*CHCHCHCH(C)O → *CHCCHCH(C)O + *H over Mo(111)
functional: harmonic transition-state theory on rev-vdW-DF2
remark: this method missed its lab check on barriers
log10 k_fwd (s⁻¹) at 200 °C: 5.8
log10 k_fwd (s⁻¹) at 300 °C: 7.1
log10 k_fwd (s⁻¹) at 400 °C: 8.1
log₁₀(k_−1/s⁻¹), reverse step, per site with θ = 1 for each reacting adsorbate, T = 300 °C: 5.8